DFT results

We ran r2SCAN+rVV10 on the etch step (*Ge)2GeF2 → the surface without it + GeF2(g) (GeF2 leaving; once the site has reacted with 1 HF) on H-terminated Ge(111) (one H per surface Ge atom) (1.25 nm² surface cell) (remark: this method missed its lab check on desorption) and found that its reaction energy (products separated) is 2.20 eV. We ran DFT-r2SCAN on BAs (F-43m) (in hydrostatic tension) and found that its ΔV/V0 at an average linear strain of 0.8% is 2.4 %, its ΔV/V0 at an average linear strain of 2% is 6.1 %, its ΔV/V0 at an average linear strain of 4% is 12.5 %, its ΔV/V0 at an average linear strain of 6% is 19.1 %, its ΔV/V0 at an average linear strain of 8% is 26.0 % and its ΔV/V0 at an average linear strain of 10% is 33.1 %. We ran DFT-HSE06 on oxygen vacancy (V_O) in amorphous indium gallium zinc oxide with In:Ga:Zn = 4:1:1 (S3 (174-atom structural model)) (remark: a learned potential made the glass; not checked against measurements; the RPA puts such levels lower in energy) and found that its energy separation EC − ET for the +2/0 transition between the lowest-energy sites of the two charge states is -0.36 eV. When a pair made of a substitutional Zn impurity and a Ni interstitial (Zn_Si–Ni_i) in diamond cubic Si (charge -1, spin 1/2, about Cs symmetry, nucleus: Si with 4 Si at 2.36 Å, 5.88 Å from the atom with the most spin, mean of 2 alike) is calculated with r2SCAN on HSE06 geometries, the spin-up minus spin-down electron count in the atom's Voronoi cell is 0.021 electrons. We ran ωB97M-V/SMD//B3LYP-D4 on the aqueous cleavage of the Si-Si bond of SiH(OSiH3)(SiH3)-SiH3 (a cluster model of silicon's native oxide) by NH2O⁻ (3 further explicit waters, etchant at 1 mol/L, associative path) (remark: this method missed its lab check) and found that its Gibbs energy of activation at 25 °C taken as the largest increase from the reactants or any preceding minimum is 55.3 kJ mol⁻¹, its log₁₀(k_TST/s⁻¹) per bond (25 °C, [etchant] = 1 M) is 3.1 and its log_10 of the second-order transition-state theory rate constant per bond in M⁻¹ s⁻¹ (25 °C, dilute limit) is 7.3. We ran rev-vdW-DF2 on HCOOH_ad on the molybdenum (321) facet already bearing Cp ligands at a surface density of 2.4 nm⁻² (surface cell area 1.67 nm²) (remark: this method missed its lab check on clean surfaces; the layer has a lower arrangement that the search missed; the clean surface's cell may differ in width) and found that its change in adsorption energy relative to the clean surface (positive = weaker binding) is 0.13 eV. We ran r2SCAN+rVV10 on r2SCAN geometries on interstitially incorporated Rh in amorphous TiO2 (net charge +1, Fermi energy at midgap, cell average over ground-state sites) (remark: not checked against measurements; a learned potential made the glass) and found that its solution energy relative to bulk Rh is 0.39 eV and its formation energy with μ_Rh set to the energy of an isolated Rh atom is -5.40 eV. We ran optB88-vdW//rev-vdW-DF2 on the reaction N2O* → N2* + O* on Ru(0001) precovered with 0.6 p-cymene per nm² (1.59 nm² cell, cymene: p-cymene) (remark: the same calculation in rev-vdW-DF2 missed its lab check on clean surfaces' barriers; any barrier to entering the layer is left out) and found that its transition-state energy referenced to the vapor-phase reactant is -1.22 eV. We ran ωB97M-V//r2SCAN+rVV10 on the reaction O-H* + In(acac)3 → O-In(acac)2* + Hacac (first ligand exchange) on hydroxylated wurtzite ZnO(0001) with 5.6×10¹⁴ cm⁻² bridging OH groups (1.08 nm² surface cell) (remark: not checked against measurements; a bond of the adsorbed molecule has already changed; the polar slab has an unscreened field) and found that its binding energy before reaction (negative if bound) is -2.83 eV. When the transition state of the gas-phase protolysis Ta(NH2)2F3 + NH3 → Ta(NH2)3F2 + HF (singlet path) is calculated with ωB97X-D3(BJ), the H···F separation in the nascent bond is 0.99 angstrom and the MBO of the forming H–F bond is 0.77. When the gas-phase protolysis NiCl2 + H2O2 → Ni(OOH)Cl + HCl is calculated with r2SCAN-D4//ωB97X-D3(BJ) (remark: the same calculation in ωB97M-V missed its lab check on transition metals' reaction enthalpies), the enthalpy change of the reaction at 298 K is 28.1 kJ mol⁻¹. We ran DFT-PBEsol on the band of the antisymmetric C-H stretch of CH3 bonded to N (the 3rd highest in wavenumber of 3 such; 3 modes per cell) at the reacting site after the step N-H* + Hf(NMe2)4 → N-Hf(NMe2)3* + HNMe2 on amorphous Si3N4 with surface NH2 (4.3 nm⁻²) and NH (4.3 nm⁻²) (cell area 1.2 nm²) (remark: one small patch, and a learned potential made the glass; the product may have lower forms) and found that its mean bond distance of the stretching bonds is 1.114 angstrom. When the reaction HI* → H* + I* on Rh(111) precovered with 1.9 (MeCp) per nm² (1.57 nm² cell) is calculated with harmonic transition-state theory on rev-vdW-DF2 (remark: this method missed its lab check on clean surfaces' barriers; a bond is so stretched that an adsorbate may be little more than its pieces; includes a transfer of charge that depends on the cell, and is probably overstated; the saddle is mainly another motion than the bond's breaking), the log10(kf/s⁻¹) at 200 °C is 11.8, the log10(kf/s⁻¹) at 300 °C is 11.9 and the log10(kf/s⁻¹) at 400 °C is 12.1. We ran transition-state theory on HSE06-D3(BJ)//r2SCAN+rVV10 on the reaction O-SiI3* + H2O → O-SiI2(OH)* + HI (co-reactant's ligand exchange; following O-H* + SiI4 → O-SiI3* + HI; the grafted Si is bonded to one O of the surface) on α-cristobalite SiO2(101) with 4.9 single silanols per nm² (1.63 nm² cell) (remark: r2SCAN+rVV10 missed its lab check on barriers) and found that its log10 k for the surface reaction of the adsorbed reactant (k in s⁻¹, 300 °C) is 4.2 and its log10 k for the surface reaction of the adsorbed reactant (k in s⁻¹, 400 °C) is 5.2. When the reaction Si2Cl6* → SiCl2SiCl3* + Cl* on Ni/Si-terminated NiSi(111) precovered with 1.9 dmap per nm² (1.54 nm² cell, dmap: 1-dimethylamino-2-propoxide) is calculated with RPBE//rev-vdW-DF2 (remark: the layer has a lower arrangement that the search missed; the saddle is mainly another motion than the bond's breaking), the transition-state energy referenced to the vapor-phase reactant is 1.78 eV. We ran DFT-r2SCAN on Al_Cd at the Te core of the 30° Shockley partial dislocation in CdTe (cadmium telluride) (F-43m) (1/6⟨112⟩ Burgers vector, ⟨110⟩ line direction, (111) glide plane, lowest-energy core among those tried, defects 18.5 Å apart along the line) and found that its distance between Al and its closest neighboring atom at the core, charge +1 is 2.59 angstrom, its Löwdin atomic charge of Al at the dislocation core (defect charge state +1) is 0.23 e, its distance from the dislocation core center to the most stable site, q = +1 is 3.7 angstrom and its Voronoi excess volume, before segregation, of its most favourable core site at charge +1 is -1.9 %. We ran rev-vdW-DF2 on CH3OH* → CH3* + OH* on CO/Ir(111) (CO precoverage = 3.9 nm⁻²) (surface cell area 1.03 nm²) and found that its transition-state C–O bond length for the bond being broken is 2.14 angstrom, its abs(ν_imag) at the TS, rigid slab is 547 cm-1, its net Bader charge on the adsorbate in the activated complex is -0.14 e and its zero-point energy contribution to the forward activation barrier is -0.14 eV. When the reaction Zn-O + H2 → Zn-H + H-O of one molecule with one Zn-O bond in amorphous InGaZnO4 network (at one 1.99 Å bond picked for a low product, with the attacked Zn bonded to 4 O, and the leaving O to 1 Ga, 1 Zn and 1 In at angles of 100° and 116° to the bond) is calculated with r2SCAN on r2SCAN+rVV10 geometries (remark: barely checked against measurements; a learned potential made the glass; other bonds change too; probably about 0.2 eV too low, to judge by coupled cluster on molecules; the search is unsure in glasses with a metal; reducing the cations instead may be far more favourable), the E_act with respect to the molecule's most favorable state next to the bond is 0.44 eV. When the reaction Ta(CH3)3Cl* → Ta(CH3)2Cl* + CH3* on Al-terminated Al3Ta(110) precovered with 2.9 C2H5 per nm² (1.4 nm² cell) is calculated with optB88-vdW//rev-vdW-DF2 (remark: the same calculation in rev-vdW-DF2 missed its lab check on clean surfaces' barriers; the saddle has no imaginary mode on a rigid slab; the clean surface was searched harder than the layer), the ΔETS relative to the clean surface (gas-phase reference for both) is 0.54 eV. When B trapped at a vacancy of Mo in Mo3Al (Pm-3n) (B next to 11 Mo and 1 Al, one Al atom moved from its own site to a site of Mo) is calculated with DFT-r2SCAN (remark: rough, from a coarse k-mesh), the relaxation volume is -6.6 Å3. We ran DFT-r2SCAN on a pair made of Si-site Ga and C-site S (Ga_Si–S_C) in 4H-SiC (4H polytype, charge state 0, point group Cs) and found that its average S–Si bond length (2 bonds of the defect S, 96-site supercell, single k-point) is 2.155 angstrom and its net integrated spin magnetization is 1 Bohr magnetons. We ran r2SCAN ΔSCF on r2SCAN+rVV10 geometries on a surface Hf atom (bonded to 5 O and N, and to N of the adsorbate; 1.2 Å below the adsorbate-free surface's top heavy atom) beside intact adsorbed N2H4 on amino-functionalized (001) facet of monoclinic-phase HfO2, carrying 3.8 NH2 bridges and 3.8 OH bridges per nm² (surface concentration Γ = 0.95 nm⁻²) (remark: its lab check passed, but had no case like this; the surface is metastable, as it has a lower form; less sure for a transition metal in a compound) and found that its Hf 4f7/2 binding energy shift relative to the substrate peak is -0.19 eV, its Hf 4f7/2 initial-state shift vs. the substrate line is -0.33 eV and its final-state relaxation term in BE(Hf 4f7/2) − BE(substrate Hf 4f7/2) is 0.14 eV. We ran PBE0-D3(BJ)//ωB97X-D3(BJ) on the reactant adduct in the vapor-phase protolysis step SiH(CH3)(OH)2 + H2O → SiH(OH)3 + CH4 (spin-zero state) (remark: not checked against measurements) and found that its enthalpy minus the summed enthalpies of the isolated reactants, all at 298 K is -26.3 kJ mol⁻¹. We ran r2SCAN+rVV10//rev-vdW-DF2 on the reaction Ta(NH2)Cp(CO)3* → Ta(NH2)Cp(CO)2* + CO* on N-terminated ε-TaN(10-11) (remark: this method puts whole depositions too far uphill) and found that its reaction energy with each species adsorbed separately is -1.40 eV. We ran LAK on r2SCAN geometries on La-substituted In2O3 (Ia-3, 1.56% of In atoms replaced, dopant density 4.8×10²⁰ cm⁻³) (periodic neutral impurity centers of point group 2, first coordination shell of 6 O, pristine r2SCAN lattice vectors, non-SOC calculation) (remark: not checked against measurements; another form is close in energy, and other methods may prefer it) and found that its ratio of free-carrier concentration in the host bands to dopant concentration is 0.00. When S on O's site in β-Ga2O3 (C2/m) (on the O site with 3 Ga neighbours at a mean 1.91 Å, net spin 0 μB at charge +2 and 1 μB at charge +1) is calculated with DD-r2SCAN (remark: a lower electronic state was found; one charge is never the lowest (negative U); one vibration describes it poorly; the host also self-traps holes; from an extrapolated curve; such barriers missed their lab check, and real ones can be far lower), the Marcus hole-capture barrier, q = +1 is 0.01 eV. We ran RPBE on r2SCAN geometries on Pd-for-Ru substitution in amorphous Ru70Ta30 (site-averaged) (remark: not checked against measurements; a learned potential made the glass; sites were chosen for an easy hop of the host's atom) and found that its binding energy with an adjacent ruthenium vacancy, positive when binding is favorable is 0.19 eV and its energy barrier for hopping into an adjacent Ru vacancy is 0.23 eV. We ran TASK on r2SCAN+rVV10 geometries on the short-circuited Ru(0001)/Pca2_1-ZrO2(111)/Ru(0001) heterostructure (6 cation planes thick, hcp Ru strained to fit the film, abrupt single-domain model, polarization counted from cubic fluorite, with 1/2 O removed for each outermost cation at its top interface) (remark: not checked against measurements) and found that its change in mean electron barrier of both interfaces on polarization reversal (Pup − P_down) is -0.16 eV. We ran DFT-r2SCAN on an In atom (bonded to 6 O; 2.62 Å from the defect) at interstitial H (charge -1; as a hydroxyl; nearest metals In at 2.6 Å, In at 2.7 Å, In at 2.7 Å, In at 2.8 Å and In at 2.9 Å) in amorphous 2:3:1 indium-gallium-zinc oxide (remark: such values missed their lab check, which had only other elements; a learned potential made the glass; it may ionize in a larger cell; metals trap two of the electrons, and in HSE06 such forms are almost never as stable as charge +1; includes a lasting rearrangement of the glass) and found that its ¹¹⁵In NMR quadrupolar coupling parameter C_Q is 150 MHz and its electric-field-gradient (EFG) asymmetry η is 0.39. When interstitial H in zinc-blende GaSb (F-43m) (charge +1, atom: Ga with 1 H at 1.81 Å and 3 Sb at 2.62 Å, 1.8 Å from the defect) is calculated with DFT-r2SCAN, the QTAIM atomic charge of Ga in the ground state is 0.38 e and the Ga Bader charge variation ΔQ with respect to the perfect lattice is 0.07 e. When the bond-breaking step that turns adsorbed CH2CHNCCH2 into adsorbed CH2CNCCH2 plus hydrogen adatom on Co/Si-terminated CoSi2(110) is calculated with harmonic transition-state theory on optB88-vdW//rev-vdW-DF2 (remark: the same calculation in rev-vdW-DF2 missed its lab check on barriers), the log10 of the reverse rate constant in s⁻¹ at 300 °C, per site at unit coverages is 7.4 and the log10 of the reactive sticking coefficient at 300 °C is 0.0. When an extra Co atom in amorphous Si4O5N2 (mean over cells' lowest sites) is calculated with r2SCAN+rVV10 on r2SCAN geometries (remark: not checked against measurements; a learned potential made the glass; charge or spin leaves the guest in some cells; inside a band), the transition level ε(3+/2+) measured from the VBM is -1.16 eV.